{"compound": "Pd9In2Sb", "space_group": "P4/mmm, #123", "method": "r²SCAN", "unit-cell parameter a [Å]": 3.999, "c-axis lattice parameter [Å]": 12.04}
{"compound": "FeCoGa2", "space_group": "P4/mmm, #123", "method": "r²SCAN", "unit-cell parameter a [Å]": 4.080, "c-axis lattice parameter [Å]": 2.917}
{"compound": "Co2AuTe4", "space_group": "I41/amd, #141", "system": "Br replacing Te, 1 in 16", "method": "r²SCAN", "unit-cell parameter a [Å]": 7.725, "c-axis lattice parameter [Å]": 10.91, "average distance from the impurity site to the 4 nearest atoms [Å]": 2.658, "per-atom volume change ΔV/V_0 [%]": 0.210}
{"compound": "3R-TaSe2", "system": "Bi replacing Ta, 6.25% Bi", "method": "r2SCAN+D3(BJ)", "unit-cell parameter a [Å]": 3.482, "c-axis lattice parameter [Å]": 19.35, "average distance from the impurity site to the 6 nearest atoms [Å]": 2.846, "per-atom volume change ΔV/V_0 [%]": 2.263}
{"compound": "Fe2GaB2", "space_group": "Cmmm, #65", "method": "r²SCAN", "unit-cell parameter a [Å]": 2.915, "lattice parameter b [Å]": 10.89, "c-axis lattice parameter [Å]": 2.886, "crystallographic density D_x [g/cm³]": 7.363, "mean NN distance [Å]": 2.001, "mean separation ⟨d⟩ between gallium and its 2 closest neighbors [Å]": 2.253}
{"compound": "ScHfTi2Sb2", "space_group": "I4mm, #107", "method": "r²SCAN", "unit-cell parameter a [Å]": 3.991, "c-axis lattice parameter [Å]": 15.42}
{"compound": "CaAu6Ge2", "space_group": "P4/mmm, #123", "system": "Zn replacing Au (12-fold site), 1 in 24", "method": "r²SCAN", "unit-cell parameter a [Å]": 4.460, "c-axis lattice parameter [Å]": 8.641, "average distance from the impurity site to the 12 nearest atoms [Å]": 2.924, "per-atom volume change ΔV/V_0 [%]": -0.522}
{"compound": "Heusler NbCo2Al", "method": "GGA-PBEsol", "unit-cell parameter a [Å]": 5.890, "crystallographic density D_x [g/cm³]": 7.727, "mean NN distance [Å]": 2.551, "mean separation ⟨d⟩ between niobium and its 8 closest neighbors [Å]": 2.551, "experimental value": "a = 5.946 Å (L2_1 (Heusler))"}
{"compound": "Fe2CoPd", "space_group": "P4/mmm, #123", "system": "Rh replacing Co (14-fold site), 8.33% Rh", "method": "GGA-PBEsol", "unit-cell parameter a [Å]": 2.716, "c-axis lattice parameter [Å]": 19.86, "average distance from the impurity site to the 14 nearest atoms [Å]": 2.615, "per-atom volume change ΔV/V_0 [%]": 0.657}
{"compound": "NbIr", "space_group": "P4/mmm", "system": "Ge substituting for Ir, 1 in 16", "method": "r²SCAN", "unit-cell parameter a [Å]": 2.849, "c-axis lattice parameter [Å]": 3.905, "average distance from the impurity site to the 12 nearest atoms [Å]": 2.856, "per-atom volume change ΔV/V_0 [%]": 0.069}
{"compound": "InSiTe3", "space_group": "P-31m", "method": "r2SCAN+D3(BJ)", "unit-cell parameter a [Å]": 7.083, "c-axis lattice parameter [Å]": 7.219}
{"compound": "AuSbO2", "space_group": "R-3m, #166", "method": "r²SCAN", "unit-cell parameter a [Å]": 3.612, "c-axis lattice parameter [Å]": 18.29, "crystallographic density D_x [g/cm³]": 8.455, "mean NN distance [Å]": 2.099, "mean separation ⟨d⟩ between antimony and its 6 closest neighbors [Å]": 2.323}
{"compound": "CuAlTe2", "space_group": "I-42d", "method": "r²SCAN", "unit-cell parameter a [Å]": 6.041, "c-axis lattice parameter [Å]": 12.01, "experimental value": "a = 5.976, c = 11.8 Å (chalcopyrite, 298 K)"}
{"compound": "La2CuIn7", "space_group": "P4mm, #99", "system": "Ag replacing Cu, 1 in 4", "method": "r²SCAN", "unit-cell parameter a [Å]": 4.698, "c-axis lattice parameter [Å]": 11.80, "average distance from the impurity site to the 5 nearest atoms [Å]": 2.734, "per-atom volume change ΔV/V_0 [%]": 0.878}
{"compound": "Cs4Au2HCl", "space_group": "P2/m, #10", "method": "r²SCAN", "unit-cell parameter a [Å]": 8.558, "lattice parameter b [Å]": 4.937, "c-axis lattice parameter [Å]": 8.691}
{"compound": "La2Pt4Ga3Al", "space_group": "P-4m2", "system": "Ba substituting for La, 1 in 8", "method": "r²SCAN", "unit-cell parameter a [Å]": 4.339, "c-axis lattice parameter [Å]": 10.44, "average distance from the impurity site to the 16 nearest atoms [Å]": 3.388, "per-atom volume change ΔV/V_0 [%]": 0.864}